compound; case; functional; remark; workfunction [eV]
CoCl₂ (cobaltous chloride); two-dimensional (2D) nanosheet; LDA; -; 5.92
TaSTe; sheet, +4% biaxial strain in its plane; PBE; doubtful; 4.26
VZrSe₄; two-dimensional (2D) nanosheet, isotropic in-plane strain of +1.2%; PBEsol; -; 5.53
Mo2ReS5Se; sheet, +1.6% biaxial strain in its plane; PBE; doubtful; 4.07
PtMoS4; sheet; PBE; -; 5.22
FeBr₂ (iron dibromide); two-dimensional (2D) nanosheet; LDA; -; 5.08
TiSSe; two-dimensional (2D) nanosheet, isotropic in-plane strain of -2.4%; PBE; doubtful; 5.46
CuBi₂S₄; two-dimensional (2D) nanosheet; WC; -; 5.71
ScVTe₁₀; two-dimensional (2D) nanosheet, isotropic in-plane strain of -1.6%; PBE; doubtful; 4.68
HfZrSe₂Te₂; two-dimensional (2D) nanosheet, uniaxial ε = +3% along the shortest lattice translation; PBEsol; -; 5.06
WZrS₄; two-dimensional (2D) nanosheet, uniaxially strained in-plane by -1%, normal to a shortest lattice vector; PBE; -; 6.05
TaNbS₂Se₂; two-dimensional (2D) nanosheet, isotropic in-plane strain of -0.8%; LDA; -; 5.20
NbS₂ (niobium(IV) sulfide); two-dimensional (2D) nanosheet, in the unit cell of MoS₂; PBEsol; -; 5.95
MoReS₃Se; two-dimensional (2D) nanosheet, uniaxial ε = +0.75% along the shortest lattice translation; LDA; doubtful; 4.56
CoOCl; two-dimensional (2D) nanosheet; AM05; -; 5.45
TaSnS₂Se₂; two-dimensional (2D) nanosheet; MS2; doubtful; 5.21
Re₂SSe₃; two-dimensional (2D) nanosheet; r2SCAN; doubtful; 4.25
MoReTe₄; two-dimensional (2D) nanosheet; RPBE; -; 4.34
TiMo₂S₄Se₂; two-dimensional (2D) nanosheet; PBE; doubtful; 5.67
PTeAsSe₂; two-dimensional (2D) nanosheet, uniaxially strained in-plane by +3%, normal to a shortest lattice vector; PBE; doubtful; 4.64
MoTe₂ (molybdenum(IV) telluride); two-dimensional (2D) nanosheet, isotropic in-plane strain of -3%; PBEsol; -; 4.33
MoReS₂Se₂; two-dimensional (2D) nanosheet; PBE+SOC; doubtful; 4.04
Ga2SeTe2; sheet; PBEsol; doubtful; 5.04
VOBr (vanadium(III) oxide bromide); two-dimensional (2D) nanosheet, uniaxial ε = +2% along the shortest lattice translation; PBE; -; 5.03